First-principles data

Calculations on BeO in F-43m (T/K = 600) with DFT (r2SCAN) yield a cubic anharmonic force as a percentage of the harmonic force at classical thermal displacements of 17, a Γ_4ph as a percentage of Γ_total for heat-carrying phonons of 15 and a percent of lattice heat conduction due to interband phonon tunneling of 0.00.